Calculated properties

* A-lanthanum oxide, defect pair of substitutional Ge on the La site and substitutional Si on the La site, charge 0, C1 but nearly Cs symmetry, local vibrational mode: the highest of 4 found about its light atoms, mainly a stretch of O-Si: r²SCAN proportion of the vibrational mode's kinetic energy localised on the silicon of the defect 0.47, modal KE fraction (O neighbour, 1.64 Å from defect Si) 0.42, modal KE fraction (O neighbour, 1.66 Å from defect Si) 0.05, modal KE fraction (O neighbour, 1.67 Å from defect Si) 0.02, tilt of the defect Si atom's oscillation direction away from the c-axis 59 degrees
* cubic boron arsenide, defect pair of substitutional Si on the B site and H in an interstitial position, charge 0, C3v symmetry, local vibrational mode: the 4th highest of 4, mostly of atoms other than the defect's H, in a phonon gap: r²SCAN kinetic energy distribution (KED) fraction for one silicon atom 1.53 Å from the defect's hydrogen 0.72, mode kinetic energy fraction on the top contributor of 4 nearby As atoms 0.15, fractional contribution of a nearby arsenic atom to the kinetic energy of the mode (2nd highest of 4 such contributions) 0.03, mode kinetic energy fraction on the 3rd-largest contributor of 4 nearby As atoms 0.02, fraction of the mode's kinetic energy on a nearby As atom (4th largest contribution among 4 such atoms) 0.02
* zinc-blende AlAs in F-43m, C on As's site next to Te on As's site, charge 0, Cs symmetry, local vibrational mode: the 11th highest of 13 found about its light atoms, mostly of atoms other than the defect's C, in a phonon gap: r²SCAN (remark: further local modes may be missing) modal KE fraction (Al neighbour, 2.00 Å from defect C) 0.03
* zincblende indium phosphide in F-43m, cubic, defect pair of substitutional Be on the In site and substitutional O on the P site, charge +2, Cs symmetry, local vibrational mode: the 4th highest of 8 found about its light atoms: r²SCAN proportion of the vibrational mode's kinetic energy localised on the beryllium of the defect 0.57, proportion of the vibrational mode's kinetic energy localised on the oxygen of the defect 0.11, kinetic energy fraction of the mode localized on the larger contributor of the 2 P neighbors at 2.16 Å from the defect Be 0.10, lower of the kinetic energy distribution (KED) fractions for the 2 phosphorus atoms 2.16 Å from the defect's beryllium 0.10, kinetic energy distribution (KED) fraction for one phosphorus atom 1.60 Å from the defect's oxygen 0.08, angle of the mode eigenvector to a ⟨110⟩ axis at the defect's beryllium atom 12 degrees
* wurtzite gallium nitride, defect pair of substitutional Sc on the Ga site and a N self-interstitial, charge -1, C1 symmetry, local vibrational mode: the 5th highest of 5, in a phonon gap: r²SCAN (remark: the structure may be metastable in r2SCAN) mode kinetic energy fraction on N at 1.45 Å from the defect's N 0.41, proportion of the vibrational mode's kinetic energy localised on the nitrogen of the defect 0.27, kinetic energy distribution (KED) fraction for one gallium atom 1.80 Å from the defect's nitrogen 0.11, kinetic energy distribution (KED) fraction for one gallium atom in the vicinity of the defect 0.04, tilt of the defect N atom's oscillation direction away from the c-axis 13 degrees
* HfO2 (hafnium oxide) in Pca21, orthorhombic, defect pair of substitutional C on the O site and substitutional Y on the Hf site, charge -1, at a 4-fold site of O, C1 symmetry, local vibrational mode: the only one, an asymmetric Hf-C-Hf stretch: r²SCAN proportion of the vibrational mode's kinetic energy localised on the carbon of the defect 0.85